DFT results

We ran RPBE//r2SCAN+rVV10 on the reaction Mn(EtCp)2 → C14H17Mn* + H* (by C-H scission, on the surface's metal atoms; Mn(EtCp)2 = bis(ethylcyclopentadienyl)manganese) on pristine TiN(100) (1.16 nm² cell) (remark: r2SCAN+rVV10 missed its lab check on barriers; crowded by its periodic images; the gas's spin state is unsure) and found that its transition-state energy (relative to the separated reactants) is 0.50 eV.
When the reaction O-H* + LaCp3 → O-La(C5H5)2* + CpH (LaCp3 = tris(cyclopentadienyl)lanthanum) at a full inhibitor layer of butanethiol (bound by BuSH + OH* → C4H9S* + H2O; 3.3 per nm²), less one molecule per cell, on amorphous HfO2 with 6.7 OH per nm² (1.19 nm² cell, gas at 10 Pa) is calculated with transition-state theory on HSE06-D3(BJ)//r2SCAN+rVV10 (remark: not checked against measurements; one patch of a glass that a learned potential made; with estimated vibrations), the Arrhenius activation energy of the reaction from the adsorbed state (250 °C) is 0.89 eV, the log10 of the rate constant of the reaction from the adsorbed state in s⁻¹ (250 °C) is 4.6, the log10 of the reverse rate constant in s⁻¹ (250 °C) is 9.0, the Arrhenius activation energy of desorption of the gaseous product (250 °C) is 0.55 eV, the log10 of the rate constant of desorption of the gaseous product in s⁻¹ (250 °C) is 11.1 and the log10 of the reaction probability per collision (250 °C) is -0.2.
When the reaction [C2H3O2]* + WF6 → F* + [C2H3O2]WF5* at a full inhibitor layer of acetic acid (bound by AcOH → C2H3O2* + ½ H2; 7.4 per nm²) on bare W(110) (1.48 nm² cell) is calculated with rev-vdW-DF2//r2SCAN+rVV10 (remark: not checked against measurements; a higher saddle may lie on the way; its electronic state is in doubt; the adsorbed precursor is ionized, so this holds only at about one per cell), the activation barrier (from the adsorbed state) is 3.48 eV.
When the reaction HfCp2Me2 → C12H15Hf* + H* (by C-H scission; HfCp2Me2 = bis(cyclopentadienyl)dimethylhafnium) at a full inhibitor layer of butanal (bound by butanal → C4H7O* + ½ H2; 3.8 per nm²), less one molecule per cell, on bare Ru(0001) (1.57 nm² cell, gas at 10 Pa) is calculated with transition-state theory on r2SCAN+rVV10 (remark: not checked against measurements; an unconfirmed saddle; with estimated vibrations), the log10 of the prefactor of the reaction from the adsorbed state in s⁻¹ (250 °C) is 10.6, the log10 of the rate constant of the reaction from the adsorbed state in s⁻¹ (250 °C) is 10.6, the log10 of the reverse rate constant in s⁻¹ (250 °C) is 7.1 and the log10 of the reaction probability per collision (250 °C) is 0.0.
We ran r2SCAN+rVV10 on the reaction CoCp(CO)2 → Co(C5H5)(CO)* + CO* (CoCp(CO)2 = dicarbonyl(cyclopentadienyl)cobalt) at a full inhibitor layer of acetylacetone (enol) (bound by Hacac → C5H7O2* + ½ H2; 2.7 per nm²) on clean copper (111) surface (1.48 nm² cell) (remark: not checked against measurements; a higher saddle may lie on the way; the inhibitors move aside, over an unknown barrier) and found that its transition-state energy (relative to the separated reactants) is -0.55 eV, its activation barrier (from the adsorbed state) is 0.21 eV and its shift of the transition-state energy by the inhibitor (inhibited less uninhibited surface, each at its best site) is 0.53 eV.
When the reaction Ru(acac)(CO)2* + H2 → RuH(CO)2* + Hacac on methylated amorphous SiO2 (a model of SiOCH), with 2.8 Si-CH3 and 1.4 OH per nm², carrying the product of O-H* + Ru(acac)2(CO)2 → O-Ru(acac)(CO)2* + Hacac (1.45 nm² cell, gas at 10 Pa) is calculated with transition-state theory on r2SCAN+rVV10 (remark: not checked against measurements; one patch of a glass that a learned potential made; the slab may have a lower form), the log10 of the net rate per site in s⁻¹, ignoring competing reactions (150 °C) is -2.1, the log10 of the net rate per site in s⁻¹, ignoring competing reactions (250 °C) is -1.2, the log10 of the net rate per site in s⁻¹, ignoring competing reactions (350 °C) is -0.6 and the log10 of the net rate per site in s⁻¹, ignoring competing reactions (450 °C) is -0.2.